formula  space group  functional  result  measured
Hf₃(BO₃)₄  I432, cubic  r²SCAN  calculated density 6.13 g/cm^3; ΔE vs. competing phases 503 meV per atom; cohesive energy Ec 6.76 eV/atom  -
CsKCaSi4  P21/m  HSE06  computed bandgap energy 2.1 eV  -
ZrO₂  Pnma, orthorhombic  r²SCAN  formation energy -3.6 eV/atom  ZrO2 (phase not stated): formation enthalpy = -258.2 kcal/mol (298 K)
Li4CoN2  Pmm2  r²SCAN  calculated density 2.29 g/cm^3; ΔE vs. competing phases 175 meV per atom; cohesive energy Ec 3.18 eV/atom  -
Cs₂V₂HF₅  Ama2, orthorhombic  r2SCAN+U  magnetic moment per atom 0.0 μB per atom  -
Lu₂IrAl₃  P6₃/mmc, hexagonal  r²SCAN  formation energy -0.9 eV/atom  -
Li₂MnOSe  P4/mbm, tetragonal  r²SCAN  maximum local magnetic moment 3.87 μ_B; magnetization 0.00 T; energy of the lowest non-ferromagnetic order relative to the ferromagnetic state -134 meV per magnetic atom  -
LiAlTe₂  P4₁2₁2, tetragonal  r²SCAN  formation energy -0.8 eV/atom  -